First-principles data

When monoclinic In5N2PAs2 in No. 8 is calculated with optB88-vdW, the calculated band gap is 0.0 eV.

When tetragonal ordered Zn0.2Hg0.8Se0.8Te0.2 in No. 119 is calculated with PBEsol (remark: without LO-TO splitting), the top optical phonon is 191 cm-1.

When orthorhombic ordered Mg0.2Hg0.8Se0.2Te0.8 in No. 44 is calculated with PET-OMat-S (machine-learned potential), the bulk modulus is 34 GPa.

We ran r2SCAN+D3(BJ) on InSeH in P1 and found that its volume is 25 Å³/atom.

When Mg4Pd3AuAl2 in C2 is calculated with optB86b-vdW (remark: doubtful: it includes the strain energy of another functional's geometry), the energy of mixing from Mg2Pd2Al and Mg2Au2Al in the Immm structure is -8.596 meV/atom.

We ran N12 on Ba3AsCl3 in Pm-3m and found that its mean electron mass is 0.44 m_e.

When cubic ScRhNiZn in No. 216 is calculated with HSE06, the elastic constant C44 is 74.66 GPa and the Poisson's ratio (Hill average) is 0.375.

We ran GFN1-xTB (tight binding) on monoclinic Ge3PbC4 in No. 6 and found that its volume is 15 Å³/atom.

We ran PBEsol on BaRhAg2 in R3m and found that its energy of formation is 0.0 eV/atom.

We ran r2SCAN on monoclinic LaGd3Y4Bi4 in No. 12 and found that its energy of formation is -0.8 eV/atom.

We ran MS-PBEl on tetragonal ordered Hf0.5Ti0.5Al in No. 123 and found that its energy of formation is -0.4 eV/atom.

When monoclinic ZnGa2Se2S2 in No. 5 is calculated with PBEsol, the hole mass (harmonic mean over directions) is 0.335 m_e, the shear modulus (Hill average) is 28.13 GPa, the Young's modulus (Hill average) is 70.51 GPa, the highest zone-centre vibration of the computed cell is 336.5 cm⁻¹, the energy of mixing from ZnGa2Se4 and ZnGa2S4 in the I-42m structure is 3.570 meV/atom and the Poisson's ratio (Hill average) is 0.253.